Computed values

Compound	Case	Functional	Remark	Initial-state energy relative to the isolated neutral dangling bond and gas-phase H2 [eV]	Transition-state energy relative to the isolated neutral dangling bond and gas-phase H2 [eV]
SiO2 on Si(001)	Si dangling bond (backed by three Si, a centre of the Pb family) near the interface, 0.9 Å into the Si from interface 1, total charge 0, reaction: Si• + H2 → Si-H + H	LC-ωPBE	one path at one site in one model; the released atom ends up bonded, not free; the same calculation in HSE06 missed its lab check	0.18	1.00